Calculated properties

LDA+U gives Cl4 Co1 Cs2 F2 (space group I4/mmm) (remark: doubtful: it includes the strain energy of another functional's geometry) an energy of mixing from Cs2CoF6 and Cs2CoCl6 in the Fm-3m structure of 10.11 meV/atom.